Computed values

Nb (space group Im-3m), O migration by the interstitial mechanism, under 1 bar each of H2O and H2, as if the solution stayed dilute and no compound formed; r²SCAN+rVV10 + harmonic transition-state theory on rescaled r²SCAN geometries and vibrations (remark: the same calculation in r2SCAN missed its lab check on diffusivities; beyond the dilute limit, so only a formal value); log10 permeability in atoms/(m·s) at 100 °C: 33.6; log10 permeability in atoms/(m·s) at 400 °C: 27.7; log10 permeability in atoms/(m·s) at 800 °C: 25.1
Rh_n (n = 4) on an α-cristobalite SiO2(101) slab carrying 4.9 surface Si-CH3 units per nm², putative global minimum, unreacted with the surface; r²SCAN+rVV10 (remark: this method missed its lab check; an atom lies within the surface; rests on an intact structure that is metastable against reacting with the surface); energy gain per atom on clustering of isolated adatoms (positive if clustering is favourable): 1.24 eV; dissociation energy for loss of one atom as an isolated adatom: 2.63 eV